{"formula": "Zn2CoHf6", "sg": "P-62m, #189", "xc": "GGA-PBEsol", "enthalpy of formation [eV per atom]": -0.21}
{"formula": "BiCaTeSeBr", "sg": "C2/m, #12", "xc": "PET-OMat-S+D3(BJ) (machine-learned potential)", "enthalpy of formation [eV per atom]": -1.15}
{"formula": "PdBaO3", "sg": "C2/m, #12", "xc": "MACE-MPA-0+D3(BJ) (machine-learned potential)", "enthalpy of formation [eV per atom]": -1.60}
{"formula": "PdCs2Te2", "sg": "Immm, #71", "xc": "r²SCAN+SOC", "remark": "doubtful: it includes the strain energy of another functional's geometry", "enthalpy of formation [eV per atom]": -0.97}
{"formula": "In2Ag2Au7", "sg": "C2/m, #12", "xc": "r²SCAN", "enthalpy of formation [eV per atom]": -0.10}
{"formula": "RuAsTe", "sg": "P21/c, #14", "xc": "HSE", "remark": "doubtful: it includes the strain energy of another functional's geometry", "enthalpy of formation [eV per atom]": -0.62}
{"formula": "Hg2CdZn2Se2Te3", "sg": "P1, #1", "xc": "PBEsol+D3", "remark": "doubtful: it includes the strain energy of another functional's geometry", "enthalpy of formation [eV per atom]": -0.29}
{"formula": "GaAl3Cu2Pt8La2", "sg": "Pm, #6", "xc": "GGA-PBEsol", "enthalpy of formation [eV per atom]": -0.82}
{"formula": "AgAu3Sr2", "sg": "Cm, #8", "xc": "r²SCAN-L", "remark": "doubtful: it includes the strain energy of another functional's geometry", "enthalpy of formation [eV per atom]": -0.66}
{"formula": "ZnCs2SbH", "sg": "P21/m, #11", "xc": "PET-OMat-S (machine-learned potential)", "enthalpy of formation [eV per atom]": -0.35}
{"formula": "Mn2Fe2Co3", "sg": "Imm2", "xc": "MACE-MPA-0 (machine-learned potential)", "enthalpy of formation [eV per atom]": 0.06}
{"formula": "Na2HfI6", "sg": "R-3", "case": "sheet, 1 layer", "xc": "LDA", "remark": "doubtful: it includes the strain energy of another functional's geometry", "enthalpy of formation [eV per atom]": -1.36}
{"formula": "HfCu2Se3", "sg": "C2/m, #12", "xc": "r²SCAN+SOC", "remark": "doubtful: it includes the strain energy of another functional's geometry", "enthalpy of formation [eV per atom]": -0.85}
{"formula": "TaW3", "sg": "Immm", "xc": "GGA-PBEsol", "enthalpy of formation [eV per atom]": -0.09}
{"formula": "NiRh4Ir4", "sg": "I4/mmm, #139", "xc": "PET-OMat-S (machine-learned potential)", "enthalpy of formation [eV per atom]": -0.01}
{"formula": "TaHf3Se8", "sg": "P2/m, #10", "case": "2D sheet, 1 layer", "xc": "MS-B86bl", "remark": "doubtful: it includes the strain energy of another functional's geometry", "enthalpy of formation [eV per atom]": -1.16}